DFT results

DFT (r2SCAN) gives Ba$_3$YB$_{24}$ (P4/mmm, #123) a volume of 10.7 Å³/atom.

DFT (r2SCAN) predicts that Ba$_4$In$_2$P (I4/mmm, #139) has a volume of 38.3 Å³/atom.

r2SCAN+U predicts that Cu$_3$Fe$_4$AmO$_{12}$ (Im-3, #204) has a volume of 10.1 Å³/atom.

r2SCAN+U predicts that CsEuFeO$_3$ (Cmcm, #63) has a volume of 19.7 Å³/atom.